When the Rh(CH₂CHCCH₂) adsorbate on Rh(211) is calculated with RPBE//rev-vdW-DF2 (remark: the same calculation in rev-vdW-DF2 missed its lab check), the formation energy (against Rh(s), CH4(g) and H2(g)) is 4.41 eV. We ran HSE06 hybrid DFT on a Si dangling bond (backed by one Ge, one O and one Si) with Al in place of the Si near the interface of HfO2/SiO2 on Si0.75Ge0.25(001) strained to Si (0.6 Å into the Si0.75Ge0.25 from interface 1, the upper (001) face of Si0.75Ge0.25 against SiO2) (remark: one site in one model; a hybrid's energy for a metal is a doubtful reference; not checked against measurements) and found that its passivation reaction energy (negative if exothermic) exchanging atoms with fcc Al and Si (Fermi level at mid-gap of Si0.75Ge0.25) is -1.02 eV. We ran r2SCAN (VASP) on Si substituting for In at an intrinsic stacking fault (ISF) on (111) in AsIn (F-43m) (q = +1, with respect to the same defect in the bulk on the polar fault's low-energy side) (remark: not checked against measurements; uncertain by about 0.005 eV from the potential step across the fault) and found that its site energy (0.4 Å from the fault's middle towards the cation face, in hexagonal stacking) is 0.026 eV, its site energy (3.1 Å from the fault's middle towards the anion face, in hexagonal stacking) is 0.053 eV, its site energy (4.0 Å from the fault's middle towards the cation face, in cubic stacking) is -0.007 eV and its site energy (11.1 Å from the fault's middle towards the cation face, in cubic stacking) is 0.000 eV. When pseudomorphic Ru/Pd(100) is calculated with r2SCAN+rVV10, the biaxial misfit strain (positive if stretched) (against fcc (100) at the same volume per atom) is 3.2 %.